compound; case; functional; remark; C-H bond distance [Å]; length of the C–C bond [Å]; Δz above the uppermost heavy atom of the adsorbate-free surface [Å]
OH-terminated amorphous SiO₂ (4.1 OH nm⁻²); "C atom (in a molecule with no bond to the surface; bonded to 3 H and C; one of 3 alike) of intact adsorbed tBuNH2, adsorption density 0.69 nm⁻²"; r2SCAN+rVV10; "one small patch, and a learned potential made the glass; the surface is metastable, as it has a lower form; at best metastable, as a reacted form is lower"; 1.09; 1.52; 0.0